Computed values

Calculations on FeNi2Rh (I4/mmm) with r²SCAN with spin–orbit coupling yield a MCA constant of 0.77 MJ/m³, an E_MAE of 0.076 meV per magnetic atom, a magnetic anisotropy field HK of 1.4 T, a hardness parameter κ of 0.73 and an upper limit of the energy product of 366 kJ/m³. With r²SCAN with spin–orbit coupling, we obtain for TiV (P4/nmm) a MCA constant of 0.047 MJ/m³ and an E_MAE of 0.0094 meV per magnetic atom.